{"compound": "IrPSe", "space_group": "Pmn21, orthorhombic", "method": "HSEsol", "calculated bandgap [eV]": 1.5}